Simulation summary

According to HSE, ordered GaP0.5Sb0.5 in Cm, No. 8 has a calculated band gap of 1.07 eV.
At the HSE level, triiron aluminide (Fe3Al) in Fm-3m, No. 225 (biaxially strained by +1.2% in the (111) plane) shows a calculated band gap of 0.00 eV. Measurements on unstrained Fe3Al (Fm-3m) find a band gap of 0 eV (metallic, no gap).
At the WC level, wurtzite aluminum nitride (+1% uniaxial strain parallel to [0001]) shows a calculated band gap of 4.17 eV. Experimentally, unstrained AlN (wurtzite, P63mc) has a band gap of 6.2 eV (300 K, direct).
According to r²SCAN, ordered Ge0.8Sn0.2Te in Immm, No. 71 (remark: doubtful: the gap is so narrow that the bands may be crossed or inverted) has a calculated band gap of 0.06 eV.